1. LaThS3 (R3c): r2SCAN+rVV10 average volume per atom 28.6 Å^3/atom
2. Ag7Fe2O2Cl9 (I4/mmm): DFT-r2SCAN average volume per atom 20.8 Å^3/atom
3. BInY₃ (Pm3̄m): DFT-PBE total magnetic moment per atom 0.00 μ_B/atom
4. Ag₂F₆Sb (F4̄3m), spin polarization neglected: DFT-r2SCAN average volume per atom 19.8 Å^3/atom